First-principles data

Ti2W (space group P-3m1) / r2SCAN / mean atoms-in-molecules (AIM) charge on Ti 0.95 e / mean atoms-in-molecules (AIM) charge on W -1.90 e
Na2UTi2Te6 (space group C2/m) / r²SCAN+rVV10 / mean atoms-in-molecules (AIM) charge on Na 0.85 e / mean atoms-in-molecules (AIM) charge on U 1.72 e / mean atoms-in-molecules (AIM) charge on Ti 1.46 e / mean atoms-in-molecules (AIM) charge on Te -1.06 e
tetragonal Mn$_{3}$Pd$_{4}$Zn (space group I4/mmm) / r2SCAN / mean atoms-in-molecules (AIM) charge on Mn 0.82 e / mean atoms-in-molecules (AIM) charge on Pd -0.70 e / mean atoms-in-molecules (AIM) charge on Zn 0.35 e
rhombohedral Ta$_{4}$Nb$_{3}$Ni$_{6}$ (space group R$\bar{3}$m) / r2SCAN / mean atoms-in-molecules (AIM) charge on Ta 0.70 e / mean atoms-in-molecules (AIM) charge on Nb 0.58 e / mean atoms-in-molecules (AIM) charge on Ni -0.76 e